Formula, Space group, System, Method, Remark, Solution energy of Ir relative to bulk Ir [eV]
nickel disilicide, No. 225, interstitial Ir atom, PBEsol on r2SCAN geometries, not checked against measurements; it pushes an atom of Ni off its site, 0.11